Calculated properties

Compound & Symmetry & Method & Remark & Energy of mixing from In2PAs and In2NAs in the R3m structure [meV/atom] \\
\hline
As4In8N3P & R3m, No. 160 & r²SCAN & doubtful: it includes the strain energy of another functional's geometry & 18.67 \\